{"compound": "Ho2AlGe2 (holmium aluminum germanide)", "space_group": "P4/mbm, no. 127", "method": "r2SCAN", "density ρ [g/cm³]": 8.11, "formation energy with respect to competing phases [meV atom⁻¹]": 19, "N(EF) [per eV per atom]": 0.33}
{"compound": "KAlTe2 (potassium aluminum telluride)", "space_group": "C2/c, no. 15", "method": "r²SCAN+rVV10", "density ρ [g/cm³]": 3.79, "formation energy with respect to competing phases [meV atom⁻¹]": 10, "cohesive energy [eV per atom]": 3.36}
{"compound": "Sr4Bi2O (strontium bismuth oxide)", "space_group": "I4/mmm, no. 139", "method": "r²SCAN+rVV10", "density ρ [g/cm³]": 5.97, "formation energy with respect to competing phases [meV atom⁻¹]": -72, "cohesive energy [eV per atom]": 3.98}
{"compound": "H2Sr2Te", "space_group": "P-3m1, no. 164", "method": "r2SCAN", "density ρ [g/cm³]": 3.98, "formation energy with respect to competing phases [meV atom⁻¹]": 78, "cohesive energy [eV per atom]": 3.24}
{"compound": "ordered In0.5Al0.5I2", "space_group": "I41/a, no. 88", "method": "r²SCAN+rVV10", "density ρ [g/cm³]": 4.46, "formation energy with respect to competing phases [meV atom⁻¹]": 33, "cohesive energy [eV per atom]": 2.70}
{"compound": "Rb2PtF6 (rubidium platinum fluoride)", "space_group": "P-3m1, no. 164", "method": "r2SCAN", "density ρ [g/cm³]": 5.45, "formation energy with respect to competing phases [meV atom⁻¹]": -73, "cohesive energy [eV per atom]": 3.77}
{"compound": "Tm4RhHg3 intermetallic", "space_group": "P4/mmm, no. 123", "method": "PBEsol", "density ρ [g/cm³]": 12.94, "N(EF) [per eV per atom]": 0.51}
{"compound": "HKSiSn", "space_group": "P3m1, no. 156", "method": "r2SCAN", "density ρ [g/cm³]": 3.20, "formation energy with respect to competing phases [meV atom⁻¹]": 43, "cohesive energy [eV per atom]": 2.96}